monoclinic La23GdO31Cl8F (Cm) / r2SCAN (remark: the magnetic order is undecided) / magnetization M 0.12 μB per atom
trigonal Ni8Pt19Ag8Be (P-3m1) / r2SCAN (remark: the magnetic order is undecided) / magnetization M 0.00 μB per atom
ZrB (R-3m) / r2SCAN+rVV10 / magnetization M 0.00 μB per atom
tetragonal Fe4Sn2B (I4/mcm) / r2SCAN / magnetization M 1.45 μB per atom
trigonal LiSr7Ir16O48 (P31m) / r2SCAN / magnetization M 0.15 μB per atom
TlNbO3 (Fd-3m) / r2SCAN+rVV10 / magnetization M 0.00 μB per atom
orthorhombic BeI2 (Ibam) / HSE06+D3 / magnetization M 0.00 μB per atom
hexagonal Cu3Ta7O19 (P63/m) / r2SCAN / magnetization M 0.00 μB per atom
hexagonal SrCd2As2 (P63/mmc) / r2SCAN+rVV10 / magnetization M 0.00 μB per atom
triclinic TiTaC (P-1) / r2SCAN / magnetization M 0.00 μB per atom
Nb4Pd7Mo8Se8S16 (R3m) / r2SCAN / magnetization M 0.00 μB per atom
(NH4)8MnO4(IO4)7 (P-4) / HSE06+D3 / magnetization M 0.00 μB per atom
Fe2O3 (Cmc21) / HSE06 / magnetization M 0.00 μB per atom [experimental value: Fe2O3 (maghemite (γ)): saturation moment per atom 0.5 μB]
hexagonal HgW7Si14N28 (P-6) / r2SCAN / magnetization M 0.00 μB per atom
trigonal TlCu5O3 (P-3m1) / r2SCAN+U+rVV10 / magnetization M 0.00 μB per atom
rhombohedral Ni2Ir3Ga3 (R-3m) / r2SCAN (remark: the magnetic order is undecided) / magnetization M 0.00 μB per atom
Li4RhIrPd8Ag6In12 (F-43m) / rev-vdW-DF2 / magnetization M 0.00 μB per atom
monoclinic MnAs2O4 (P21/c) / r2SCAN+U / magnetization M 0.00 μB per atom
triclinic Dy5Mo(BO3)6 (P-1) / r2SCAN (remark: 4f moments left out; the magnetic order is undecided) / magnetization M 0.10 μB per atom
monoclinic Ge12Sb (C2/m) / r2SCAN+rVV10 / magnetization M 0.00 μB per atom
rhombohedral MgHfN2 (R-3m) / r2SCAN / magnetization M 0.00 μB per atom
monoclinic MgNiIr5CdB2 (P2/m) / HSE06 / magnetization M 0.00 μB per atom
Ti15TeO32 (Cm) / r2SCANh / magnetization M 0.00 μB per atom
Pr3AsO6 (Cmc21) / r2SCAN (remark: 4f moments left out) / magnetization M 0.00 μB per atom